DFT results

- PaInLi2Br8 (P2/m): HSE06 calculated direct gap Eg^dir 1.36 eV, calculated Eg (with SOC) 1.12 eV, calculated smallest direct gap including spin–orbit coupling (SOC) 1.16 eV
- Cs6K3GaSb4 (P63/mmc): r²SCAN+rVV10 unsigned quadrupole coupling constant (QCC) of K 2.58 MHz, highest-frequency K NQR line 1.30 MHz, EFG Vzz (Ga) 12.4 ×10²¹ V/m², η of the EFG at Ga 0.00, unsigned quadrupole coupling constant (QCC) of Ga 51.4 MHz, highest-frequency Ga NQR line 25.7 MHz